Computed values

When the initial uptake of MoCl5 after the inhibitor butanal (100 Pa; a full layer wherever it stays) on bare Mo(110) versus methylated amorphous SiO2 (a model of SiOCH), with 2.8 Si-CH3 and 1.4 OH per nm² (precursor at 10 Pa) is calculated with transition-state theory on r2SCAN+rVV10 (no better than guessing on published processes) (remark: this method missed its lab check on sticking probabilities; first steps on ideal surfaces, not a film's selectivity; one patch of a glass that a learned potential made; the slab may have a lower form; this approach missed its lab check on selectivity; uptake on Mo(110) is rough), the base-10 logarithm of the uptake rate on Mo(110) relative to SiOCH at 250 °C is 2.8.